{"compound": "ZrHfN2", "space_group": "P4/mmm", "method": "LDA", "average DOS within approximately ±0.4 eV of the Fermi level [states/eV per atom]": 0.295}